Formula & Symmetry & System & Theory & Result \\
\hline
BiO$_{6}$SrTi$_{2}$ & Fm$\bar{3}$m, no. 225 & - & r2SCAN & absolute reflectance anisotropy between polarizations at 633 nm 0 points; imaginary part of the interband dielectric function averaged over 800–2500 nm 3.9; spectrally averaged (700–1350 nm) volume-normalised absorption of a small nanosphere in water 28.8 μm² per μm³; spectrally averaged (400–700 nm) volume-normalised absorption of a small nanosphere in water 4.7 μm² per μm³ \\
KBa2Ag3Te6 & Pmmn & - & r2SCAN+rVV10 & absolute reflectance anisotropy between polarizations at 633 nm 7 points; CIELAB a* − b* 22 \\
Cu$_{3}$S$_{8}$Zn & R$\bar{3}$, no. 148 & - & r2SCAN & absolute reflectance anisotropy between polarizations at 633 nm 3 points; imaginary part of the interband dielectric function averaged over 800–2500 nm 9.7; spectrally averaged (700–1350 nm) volume-normalised absorption of a small nanosphere in water 24.2 μm² per μm³; spectrally averaged (400–700 nm) volume-normalised absorption of a small nanosphere in water 7.6 μm² per μm³ \\
LaN$_{2}$Ti & P4/nmm, no. 129 & - & r2SCAN+rVV10 & absolute reflectance anisotropy between polarizations at 633 nm 4 points \\
Mn$_{3}$PbTe$_{14}$Y$_{2}$ & P4mm, no. 99 & wavelength: 633, thickness: 10 & r2SCAN+rVV10 & absolute reflectance anisotropy between polarizations at 633 nm 44 points; CIELAB a* − b* 26 \\
Ca$_{4}$N$_{3}$Sc & R$\bar{3}$m, no. 166 & - & r2SCAN & absolute reflectance anisotropy between polarizations at 633 nm 15 points; imaginary part of the interband dielectric function averaged over 800–2500 nm 0.1; spectrally averaged (700–1350 nm) volume-normalised absorption of a small nanosphere in water 14.2 μm² per μm³; spectrally averaged (400–700 nm) volume-normalised absorption of a small nanosphere in water 7.8 μm² per μm³ \\
N$_{5}$O$_{2}$Sc$_{7}$ & R$\bar{3}$m, no. 166 & - & r2SCAN & absolute reflectance anisotropy between polarizations at 633 nm 26 points; imaginary part of the interband dielectric function averaged over 800–2500 nm 10.9; spectrally averaged (700–1350 nm) volume-normalised absorption of a small nanosphere in water 33.7 μm² per μm³; spectrally averaged (400–700 nm) volume-normalised absorption of a small nanosphere in water 10.3 μm² per μm³ \\
Hf$_{6}$MgN$_{8}$ & Fm$\bar{3}$m, no. 225 & - & r2SCAN & absolute reflectance anisotropy between polarizations at 633 nm 0 points; imaginary part of the interband dielectric function averaged over 800–2500 nm 0.1; spectrally averaged (700–1350 nm) volume-normalised absorption of a small nanosphere in water 33.9 μm² per μm³; spectrally averaged (400–700 nm) volume-normalised absorption of a small nanosphere in water 6.0 μm² per μm³ \\
Ca$_{3}$O$_{4}$Y & R$\bar{3}$m, no. 166 & - & r2SCAN & absolute reflectance anisotropy between polarizations at 633 nm 10 points; imaginary part of the interband dielectric function averaged over 800–2500 nm 6.7; spectrally averaged (700–1350 nm) volume-normalised absorption of a small nanosphere in water 23.9 μm² per μm³; spectrally averaged (400–700 nm) volume-normalised absorption of a small nanosphere in water 23.2 μm² per μm³ \\
O$_{4}$Sr$_{2}$Ta & I4/mmm, no. 139 & - & r2SCAN & absolute reflectance anisotropy between polarizations at 633 nm 23 points; imaginary part of the interband dielectric function averaged over 800–2500 nm 4.0; spectrally averaged (700–1350 nm) volume-normalised absorption of a small nanosphere in water 30.0 μm² per μm³; spectrally averaged (400–700 nm) volume-normalised absorption of a small nanosphere in water 8.0 μm² per μm³ \\
AlLa$_{3}$O$_{5}$ & P4/mmm, no. 123 & - & r2SCAN & absolute reflectance anisotropy between polarizations at 633 nm 2 points; imaginary part of the interband dielectric function averaged over 800–2500 nm 3.8; spectrally averaged (700–1350 nm) volume-normalised absorption of a small nanosphere in water 16.8 μm² per μm³; spectrally averaged (400–700 nm) volume-normalised absorption of a small nanosphere in water 29.2 μm² per μm³ \\
CaNaNb$_{2}$O$_{6}$ & Pmn2$_{1}$, no. 31 & - & r2SCAN & absolute reflectance anisotropy between polarizations at 633 nm 1 points; imaginary part of the interband dielectric function averaged over 800–2500 nm 0.5; spectrally averaged (700–1350 nm) volume-normalised absorption of a small nanosphere in water 36.1 μm² per μm³; spectrally averaged (400–700 nm) volume-normalised absorption of a small nanosphere in water 1.8 μm² per μm³ \\
Ge2SbO6 & P42/mnm & - & r2SCAN+rVV10 & absolute reflectance anisotropy between polarizations at 633 nm 12 points; imaginary part of the interband dielectric function averaged over 800–2500 nm 2.4; spectrally averaged (700–1350 nm) volume-normalised absorption of a small nanosphere in water 16.8 μm² per μm³; spectrally averaged (400–700 nm) volume-normalised absorption of a small nanosphere in water 10.7 μm² per μm³ \\
Ba$_{4}$Bi$_{3}$O$_{12}$Sn & Im$\bar{3}$m, no. 229 & - & r2SCAN & absolute reflectance anisotropy between polarizations at 633 nm 0 points; imaginary part of the interband dielectric function averaged over 800–2500 nm 4.7; spectrally averaged (700–1350 nm) volume-normalised absorption of a small nanosphere in water 24.0 μm² per μm³; spectrally averaged (400–700 nm) volume-normalised absorption of a small nanosphere in water 6.0 μm² per μm³ \\
F$_{5}$Hg$_{2}$Te & Cm, no. 8 & - & r2SCAN & absolute reflectance anisotropy between polarizations at 633 nm 86 points \\
In$_{2}$NaS$_{3}$ & P$\bar{3}$m1, no. 164 & - & r2SCAN & absolute reflectance anisotropy between polarizations at 633 nm 32 points; imaginary part of the interband dielectric function averaged over 800–2500 nm 0.9; spectrally averaged (700–1350 nm) volume-normalised absorption of a small nanosphere in water 21.3 μm² per μm³; spectrally averaged (400–700 nm) volume-normalised absorption of a small nanosphere in water 5.4 μm² per μm³ \\
C$_{4}$LaSr & C2/m, no. 12 & - & r2SCAN & absolute reflectance anisotropy between polarizations at 633 nm 46 points; imaginary part of the interband dielectric function averaged over 800–2500 nm 6.3; spectrally averaged (700–1350 nm) volume-normalised absorption of a small nanosphere in water 38.6 μm² per μm³; spectrally averaged (400–700 nm) volume-normalised absorption of a small nanosphere in water 11.8 μm² per μm³ \\
Ag$_{5}$Br$_{2}$Cl$_{4}$ & R$\bar{3}$m, no. 166 & - & r2SCAN & absolute reflectance anisotropy between polarizations at 633 nm 4 points \\
Ba$_{2}$O$_{4}$Ta & I4/mmm, no. 139 & - & r2SCAN & absolute reflectance anisotropy between polarizations at 633 nm 9 points; imaginary part of the interband dielectric function averaged over 800–2500 nm 3.0; spectrally averaged (700–1350 nm) volume-normalised absorption of a small nanosphere in water 37.9 μm² per μm³; spectrally averaged (400–700 nm) volume-normalised absorption of a small nanosphere in water 4.8 μm² per μm³ \\
Ga$_{5}$O$_{8}$Zn & F$\bar{4}$3m, no. 216 & - & r2SCAN & absolute reflectance anisotropy between polarizations at 633 nm 0 points; imaginary part of the interband dielectric function averaged over 800–2500 nm 1.8; spectrally averaged (700–1350 nm) volume-normalised absorption of a small nanosphere in water 28.5 μm² per μm³; spectrally averaged (400–700 nm) volume-normalised absorption of a small nanosphere in water 6.2 μm² per μm³ \\
AlGa$_{2}$O$_{4}$ & Imma, no. 74 & - & r2SCAN & absolute reflectance anisotropy between polarizations at 633 nm 15 points; imaginary part of the interband dielectric function averaged over 800–2500 nm 1.2; spectrally averaged (700–1350 nm) volume-normalised absorption of a small nanosphere in water 14.9 μm² per μm³; spectrally averaged (400–700 nm) volume-normalised absorption of a small nanosphere in water 6.6 μm² per μm³ \\
Ba2TaMoO6 & P4/mmm & - & r2SCAN & absolute reflectance anisotropy between polarizations at 633 nm 6 points; CIELAB a* − b* -78 \\
LiY$_3$O$_3$N & No. 221 & - & r2SCAN & absolute reflectance anisotropy between polarizations at 633 nm 0 points; imaginary part of the interband dielectric function averaged over 800–2500 nm 0.4; spectrally averaged (700–1350 nm) volume-normalised absorption of a small nanosphere in water 47.7 μm² per μm³; spectrally averaged (400–700 nm) volume-normalised absorption of a small nanosphere in water 12.7 μm² per μm³ \\
Y2Sc3O7 & C2/m & - & r2SCAN & absolute reflectance anisotropy between polarizations at 633 nm 34 points; imaginary part of the interband dielectric function averaged over 800–2500 nm 3.2; spectrally averaged (700–1350 nm) volume-normalised absorption of a small nanosphere in water 20.1 μm² per μm³; spectrally averaged (400–700 nm) volume-normalised absorption of a small nanosphere in water 6.6 μm² per μm³ \\